| Crystal | Symmetry | Functional | Remark | Result |
|---|---|---|---|---|
| RbNaAuH3 | P63/mmc | r²SCAN + SOC | - | valence-band spin-splitting energy 0.00 meV; α (VB spin splitting) 0.00 eV Å; magnitude of the conduction-band spin splitting 0.00 meV; conduction-band spin-splitting constant α 0.00 eV Å |
| tetragonal Rh2MnSb | - | r²SCAN | - | Im ε_inter at ħω = 3 eV 15; Im ε_inter at ħω = 5 eV 7.9 |
| RaGdCuS3 | Cmcm | r²SCAN | - | electric field gradient V_zz at Cu -1.52 ×10²¹ V/m²; asymmetry parameter of the electric field gradient at Cu 0.26; Cu quadrupolar coupling constant C_Q (absolute value) 8.10 MHz; highest ν_NQR(Cu) 4.09 MHz |
| Hf4CN2 | C2/m | r²SCAN | - | free-carrier plasma frequency 3.82 eV; root mean square (RMS) electron velocity on the Fermi surface 5.52 ×10⁵ m/s; product of resistivity and mean free path 19.1 ×10⁻¹⁶ Ω m²; min. plasma freq. 3.44 eV; maximum Drude plasma frequency 4.42 eV; ρλ product along the best axis 14.3 ×10⁻¹⁶ Ω m² |
| SrNiPd2In4 | R-3m | r²SCAN | metallic, and in good metals electrons carry most of the heat | K/μ 2.26; longitudinal elastic wave velocity (v_l) 3.65 km/s; shear sound velocity 1.92 km/s; average sound velocity 2.15 km/s; T_D 229 K; lower limit of lattice thermal conductivity 0.54 W/mK |
| Ba4PtAu | P4/mmm | r²SCAN | - | free-carrier plasma frequency 2.80 eV; root mean square (RMS) electron velocity on the Fermi surface 4.59 ×10⁵ m/s; product of resistivity and mean free path 29.8 ×10⁻¹⁶ Ω m²; min. plasma freq. 2.77 eV; maximum Drude plasma frequency 2.86 eV; ρλ product along the best axis 29.7 ×10⁻¹⁶ Ω m² |
| CaV2O6 | C2/m | r²SCAN + SOC | - | valence-band spin-splitting energy 0.00 meV; α (VB spin splitting) 0.00 eV Å; magnitude of the conduction-band spin splitting 0.00 meV; conduction-band spin-splitting constant α 0.00 eV Å |
| C9H18N4O6 | P1 | r²SCAN+rVV10 | - | elastic constant C44 9.9 GPa; elastic constant C55 9.6 GPa; elastic constant C66 13.7 GPa; elastic constant C14 2.9 GPa; elastic constant C15 3.2 GPa; elastic constant C16 -6.6 GPa |
| SrLaI4 | C2/c | HSE | - | calculated fundamental gap including spin–orbit effects 0.00 eV |
| La6PtS5 | C2/m | r²SCAN+rVV10 | metallic, and in good metals electrons carry most of the heat | K/μ 2.15; longitudinal elastic wave velocity (v_l) 4.56 km/s; shear sound velocity 2.44 km/s; average sound velocity 2.73 km/s; T_D 275 K; lower limit of lattice thermal conductivity 0.60 W/mK |
| Ba3Ca4Au4 | Immm | r²SCAN | - | color coordinate L* 84; CIE a* -1; CIELAB b* 6; C* 7 |
| Ce3O4Br | Cmcm | r²SCAN+U | - | net spin moment 0.38 μ_B/atom |
| AgPH2Se2 | C2/m | HSE | - | calculated direct band gap 2.16 eV; calculated fundamental gap including spin–orbit effects 2.13 eV |
| Ca4Ga2Sn5 | P2/m | r²SCAN | - | closest Ga–Ga contact distance 2.39 angstrom; first-neighbor distance r(Ga–Sn) 2.65 angstrom; closest Sn–Sn contact distance 2.88 angstrom; first-neighbor distance r(Ca–Ga) 3.33 angstrom; first-neighbor distance r(Ca–Sn) 3.33 angstrom |
| Y4Pd12In | Im-3m | r²SCAN | - | free-carrier plasma energy without interband screening 3.07 eV; lowest bulk plasmon energy 9.89 eV; absorptance averaged over the solar spectrum in the opaque limit 44 %; visible light transmittance of a 10 nm film 20 %; absorptive part ε_2 of the interband dielectric function averaged from 800 to 2500 nm 32 |
| ScHf2Co3 | P4/mmm | r²SCAN | - | Sc atomic magnetic moment μ(Sc) -0.27 Bohr magnetons; Hf atomic magnetic moment μ(Hf) -0.22 Bohr magnetons |
| La2NiPt3In2 | P3m1 | r²SCAN | - | free-carrier plasma energy without interband screening 4.43 eV; minimum unscreened plasma energy over polarizations 3.22 eV; lowest bulk plasmon energy 12.16 eV; plasmonic FOM (−Re ε/Im ε) at 633 nm 0.16; absorptance averaged over the solar spectrum in the opaque limit 41 %; visible light transmittance of a 10 nm film 34 % |
| Ni5InSe | P4/mmm | r²SCAN | - | color coordinate L* 82; CIE a* -1; CIELAB b* 13; C* 14 |
| Ni14AlSi | P4/mmm | r²SCAN | - | net spin moment 0.49 μ_B/atom |
| Zr4RhAg | Cmmm | r²SCAN | - | Im ε_inter at ħω = 0.5 eV 67; Im ε_inter at ħω = 0.75 eV 58; Im ε_inter at ħω = 1 eV 47; Im ε_inter at ħω = 1.25 eV 37; Im ε_inter at ħω = 1.5 eV 34; Im ε_inter at ħω = 2 eV 28 |
| LiTlInF6 | P312 | r²SCAN | - | first-neighbor distance r(Li–F) 2.04 angstrom; first-neighbor distance r(In–F) 2.08 angstrom; first-neighbor distance r(Tl–F) 2.40 angstrom |
| RuAuZn | P4/nmm | r²SCAN | - | absorptive part ε_2 of the interband dielectric function averaged from 800 to 2500 nm 40 |
| K3MnO4 | P213 | r²SCAN+U | - | 3p orbital population per K atom (occupied states) 5.9; mean energy of the filled potassium 3p states measured from the valence band edge -13.10 eV; 3d orbital population per Mn atom (occupied states) 4.8; mean energy of the filled manganese 3d states measured from the valence band edge -4.28 eV; 2p orbital population per O atom (occupied states) 5.0; mean energy of the filled oxygen 2p states measured from the valence band edge -2.75 eV |
| C8H17ClF2N3O2P | P-1 | r²SCAN+rVV10 | - | 2p orbital population per F atom (occupied states) 5.1; mean energy of the filled fluorine 2p states measured from the valence band edge -6.03 eV |